* CaSn2N2 (P-3m1): HSE06 hybrid DFT formation energy -0.24 eV per atom
* Mg3ZnO4 (I4/mmm, no. 139), gap: HSE06, wavelength: 589, thickness: 500: r2SCAN with independent particles and HSE06's gap electronic permittivity by independent particles 3.18